DFT results

PdSiTi in Pnma / r²SCAN / mean Bader charge (Ti) 1.43 e / mean Bader charge (Pd) -1.04 e / mean Bader charge (Si) -0.39 e
GeNi3Y3 in C2/m / r²SCAN / electrons per atom (filled shells, Y 4d) 2.1 / band centre from the Fermi level (filled shells, Y 4d) -2.06 eV / electrons per atom (filled shells, Ni 3d) 8.9 / band centre from the Fermi level (filled shells, Ni 3d) -1.88 eV / electrons per atom (filled shells, Ge 4s) 1.4 / band centre from the Fermi level (filled shells, Ge 4s) -9.06 eV
ClH6LiN2 in C2/c / HSE / calculated least direct gap 5.46 eV / calculated band gap with spin-orbit coupling 5.33 eV
Fe2Mn3NbO24P6 in P1 / r2SCAN+U shifted to the HSE06 gap / refractive index at 589 nm (nearly perpendicular to the ab plane) 1.81 / refractive index at 589 nm (at 6° from b) 1.96 / refractive index at 589 nm (along a) 2.02